Calculated properties

Calculations on a surface Hf atom (bonded to 6 O and H, and to C of the adsorbate; 1.8 Å below the adsorbate-free surface's top heavy atom) beside intact adsorbed BMe3 on hydroxylated monoclinic HfO2(-111) surface (2.3 terminal OH/nm², 2.3 bridging OH/nm²) (surface coverage 0.76 nm⁻²) with r²SCAN on r²SCAN+rVV10 geometries yield a ground-state Bader charge of Hf of 2.64 e and a Q_Bader of Hf (final state, incl. core-hole charge) of 2.77 e.